First-principles data

With r²SCAN+rVV10, we obtain for stannite Cu2HgGeS4 in I-42m a bulk modulus B_0 of 81 GPa.
With r2SCAN, we obtain for Ti10Sn3Sb3 in P-62m a bulk modulus B_0 of 115 GPa.
Calculations on PtGaSn in F-43m with r²SCAN+rVV10 yield a bulk modulus B_0 of 124 GPa.
Calculations on Bi16Sc15ZrS48 in R3 with r2SCAN yield a bulk modulus B_0 of 64 GPa.
Calculations on Tl2Mn3F8 in C2/m with r²SCAN+U yield a bulk modulus B_0 of 38 GPa.
With r2SCAN, we obtain for La2Si3O9 in P63/m a bulk modulus B_0 of 60 GPa.
With r2SCAN, we obtain for TlGeS2 in Pnma a bulk modulus B_0 of 19 GPa.
With r2SCAN, we obtain for Mn2Sn in C2/m a bulk modulus B_0 of 70 GPa.
With r2SCAN, we obtain for Ni5Zn2Si in I4/mmm a bulk modulus B_0 of 195 GPa.
With r2SCAN, we obtain for Ga4Sb3N in P-43m a bulk modulus B_0 of 66 GPa.
Calculations on Mn15Ni16Zn in Fm-3m with r2SCAN yield a bulk modulus B_0 of 153 GPa.
Calculations on lithium aluminum selenide in I-42d with r²SCAN+rVV10 yield a bulk modulus B_0 of 42 GPa.
With r2SCAN, we obtain for Ti2TaWB4 in Pmm2 a bulk modulus B_0 of 276 GPa.
With r2SCAN, we obtain for Tm4ZrN5 in I4/m a bulk modulus B_0 of 205 GPa.
With r2SCAN, we obtain for CaSc2Te4 in R-3m a bulk modulus B_0 of 24 GPa.
Calculations on PbGe7 in P-43m with LDA yield a bulk modulus B_0 of 62 GPa.
With r2SCAN, we obtain for ScRuZn2 in I4/mmm a bulk modulus B_0 of 137 GPa.
With r²SCAN+U, we obtain for Na2SrMnV2O8 in P21/c a bulk modulus B_0 of 72 GPa.
Calculations on V3W2Mo in P-3m1 with r2SCAN yield a bulk modulus B_0 of 252 GPa.
With r2SCAN, we obtain for Ag3ScCl6 in R-3 a bulk modulus B_0 of 40 GPa.
With r2SCAN, we obtain for calcium orthotellurate in R-3 a bulk modulus B_0 of 112 GPa.
With r2SCAN, we obtain for Fe2Co5Ga in Pbam a bulk modulus B_0 of 183 GPa.
With r²SCAN+rVV10, we obtain for Zn4MnS5 in P3m1 a bulk modulus B_0 of 77 GPa.
Calculations on Ti5Sn4 in P6_3/mcm with r2SCAN yield a bulk modulus B_0 of 112 GPa.
Calculations on BiZrO4 in P-1 with r²SCAN+rVV10 yield a bulk modulus B_0 of 152 GPa.
With r2SCAN, we obtain for GaSiO3 in P-31m a bulk modulus B_0 of 158 GPa.
Calculations on RhAu4 in I4/m with r²SCAN+rVV10 yield a bulk modulus B_0 of 185 GPa.
Calculations on silicon monoselenide in Pnma with r²SCAN+D4 yield a bulk modulus B_0 of 23 GPa.
Calculations on Ir5Pt in P4/mmm with r2SCAN yield a bulk modulus B_0 of 356 GPa.
Measurements on NiFe2O4 (trevorite, Fd-3m) find a bulk modulus of 182.3 GPa (adiabatic, ultrasonic). Calculations on inverse spinel nickel ferrite in Imma with r²SCAN+U+rVV10 yield a bulk modulus B_0 of 202 GPa.
With r2SCAN, we obtain for HfWSi in Pnma a bulk modulus B_0 of 210 GPa.
With r2SCAN, we obtain for Ca35PdN12Te18 in P1 a bulk modulus B_0 of 49 GPa.